First-principles data

Calculations on the (11-20) surface of LaSeF [P6_3/mmc, no. 194] (film 8.4 angstroms in thickness) with TPSS yield an EA of 2.8 eV.
With DFT-PBEsol, we obtain for the (010) surface of CsKC2 [Pnma] (14.6 Å film) an EA of 0.8 eV.
Calculations on the (010) surface of cesium lead arsenide (CsPbAs) [R3m, no. 160] (film 10.9 angstroms in thickness) with SG4 yield an EA of 2.3 eV.
Calculations on the (11-20) surface of lanthanum copper indium oxide (LaCu2InO4) [P-3m1, no. 164] (film 9.0 angstroms in thickness) with DFT-HSE06 yield an EA of 2.9 eV.
Calculations on the (101) surface of Ba3In2O4S2 [I4/mmm] (4.2 Å film) with DFT-HSE06 yield an EA of 3.4 eV.
Calculations on the (001) surface of nickel platinum fluoride (Ni2PtF8) [C2/m, no. 12] (film 8.3 angstroms in thickness) with LDA+U (remark: not the ground state) yield an EA of 5.7 eV.
With r²SCAN+rVV10, we obtain for the (11-20) surface of Al4PAs3 [P3m1, no. 156] (film 6.0 angstroms in thickness) an EA of 4.4 eV.
With AM05, we obtain for the (100) surface of ScSeS [P-1] (3.7 Å film) an EA of 4.3 eV.